DFT results

Crystal	Space group	System	Method	Result
SrMg2Sb2O8	#147	-	MACE-MPA-0 (machine-learned potential)	Hill-averaged shear modulus G_H 19.59 GPa; Hill-averaged Young's modulus 53.14 GPa; elastic tensor component C11 101.8 GPa; elastic tensor component C12 53.34 GPa; elastic tensor component C13 41.43 GPa; elastic tensor component C33 84.64 GPa
TaIr2	#227	in the unit cell of TaCo2	SevenNet-l3i5 (machine-learned potential)	Hill-averaged shear modulus G_H 206.8 GPa; Hill-averaged Young's modulus 558.2 GPa; elastic tensor component C11 766.9 GPa; elastic tensor component C12 542.7 GPa; elastic tensor component C44 311.4 GPa; isotropic Poisson ratio (VRH) 0.349